Compound & Symmetry & Method & Remark & ΔE$_f$ [eV atom⁻¹] \\
\hline
HgBe4SSe4 & R3m & PET-MAD-S 1.6 (machine-learned potential) & - & -0.8 \\
HgZr2Mo & P4/mmm & PET-OMat-S (machine-learned potential) & - & -0.1 \\
intermetallic Ni$_2$CoAl$_3$ & P3m1 & DFT (r2SCAN) & - & -0.2 \\
Ru2CoNiAl4 & I-4m2 & DFT (PBEsol) & - & -0.7 \\
ordered LiBa$_{0.5}$Sr$_{0.25}$Ca$_{0.25}$Bi & C2/m & PBEsol+D3 & doubtful: it includes the strain energy of another functional's geometry & -0.9 \\
C14H12N2S4 & P-1 & HSE06+D3(BJ) & doubtful: it includes the strain energy of another functional's geometry & 0.0 \\
Cd$_3$Be$_2$Se$_4$Te & R3m & DFT (r2SCAN) & - & -0.6 \\
Ni1 Pt1 Ru1 Si3 & Pm, no. 6 & MACE-MPA-0 (machine-learned potential) & doubtful: it relaxed to a cell whose proportions differ from the given one's by over 8% & -0.5 \\
C$_2$H$_7$NS & Cc & hybrid DFT (HSE06) & doubtful: it includes the strain energy of another functional's geometry & -0.2 \\
lanthanum pyrosilicate (La$_2$Si$_2$O$_7$) & C2/m & DFT (PBEsol) & - & -3.2 \\
intermetallic Sr$_2$ZnAg$_4$Ga$_3$ & P$\bar{4}$m2 & DFT (r2SCAN) & - & -0.3 \\
IrGa2Al6 & P-62m & DFT (PBEsol) & - & -0.3 \\
ordered PbS$_{0.2}$Se$_{0.6}$Te$_{0.2}$ & I4mm & MACE-MPA-0 (machine-learned potential) & - & -0.5 \\
Sc4IrCu2Zn & R-3m & DFT (PBEsol) & - & -0.5 \\
Zr$_3$Si$_3$N$_8$ & R3 & PET-OMat-S (machine-learned potential) & - & -1.2 \\
intermetallic AgCu & P4/mmm & DFT (PBEsol) & - & 0.1 \\